Q: What does SG4 give for the (100) surface of Pb7S5Se2 (P-1) (8.2 Å film) (remark: doubtful: it includes the strain energy of another functional's geometry)?
A: The surface energy is 0.4 J/m2.

Q: What does PET-OMAD-S (machine-learned potential) give for a Rb dopant on a Ba site (Rb_Ba) in monoclinic BaMgAg₂In₂ (No. 12) (1 out of 4)?
A: The substitution energy is 1.3 eV.

Q: What does HSE give for Ir2RhCo3 (P3m1)?
A: The density of states within about 0.2 eV of the Fermi level is 0.509 states/eV per atom, the spin polarisation near the Fermi level is -23.27 % and the largest spin moment on one atom is 2.170 μB.

Task: estimate the HSE result for the (001) surface of Cr (Pm-3n) (12.9 Å film).
Answer: density of states within about 0.2 eV of the Fermi level 0.648 states/eV per atom

Q: What does HSE give for a (100)-oriented monoclinic Pt₂Ni₅Ga₂ surface (No. 12) (thickness t = 10.5 Å) (remark: doubtful: it includes the strain energy of another functional's geometry)?
A: The surface energy is 2.1 J/m2.

Q: What does r²SCAN+D3(BJ) give for tetragonal BeIn₂SiN₄ (No. 121)?
A: The mean electron mass is 0.22 m_e.

Q: What does rVV10 give for a sheet of InNbO3 (R-3) (2 layers)?
A: The cleavage energy is 0.4 J/m2.

Q: What does r²SCAN+rVV10 give for a Nb dopant on a Sc site (Nb_Sc) in hexagonal Sc₃Ir₂CoSn₃ (No. 189) (1 out of 9)?
A: The spin polarisation near the Fermi level is -18.39 %.

Task: estimate the r²SCAN result for an O dopant on an As site (O_As) (site 4 of 4) in monoclinic ordered Ga₀.₅Al₀.₅P₀.₂₅As₀.₇₅ (No. 8) (1 out of 12) (remark: doubtful: the moment doesn't fit the electron count, so bands are partly filled on this k-mesh).
Answer: net spin moment of the cell 0.889 μB and largest spin moment on one atom 0.157 μB

Q: What does r²SCAN give for a (101̄1)-oriented trigonal Sr₂CN₂F₂ surface (No. 164) (thickness t = 9.6 Å)?
A: The surface energy is 0.4 J/m2.

Task: estimate the HSE result for a Cd dopant on a Bi site (Cd_Bi) in tetragonal LaCu₂BiO₂Se₂ (No. 99) (1 out of 4) (remark: doubtful: it includes the strain energy of another functional's geometry).
Answer: substitution energy 0.8 eV

Task: estimate the r²SCAN result for Ni substituting for Pd in Sr6PdZn (P-31c) (1 in 4).
Answer: density of states within about 0.4 eV of the Fermi level 0.885 states/eV per atom

Q: What does HSE give for a Zn dopant on an Au site (Zn_Au) in rhombohedral CsRb₂Au₃As₂ (No. 166) (1 out of 12) (remark: doubtful: it includes the strain energy of another functional's geometry)?
A: The substitution energy is 1.1 eV.

Task: estimate the HSE result for a (001)-oriented monoclinic ZrF₄ surface (No. 14) (thickness t = 15.3 Å).
Answer: mean distance to the nearest neighbour 2.026 Å, distance between the film's outermost nuclei 16.13 Å and shortest distance between two atoms 1.872 Å

Q: What does OFR2 give for MoIr4Rh2Ga (P4/mmm)?
A: The energy of formation is -0.3 eV/atom.

Q: What does GGA-PBEsol give for orthorhombic Sr₂Au₃Ga₄Sb (No. 21)?
A: The density of states within about 0.4 eV of the Fermi level is 0.381 states/eV per atom.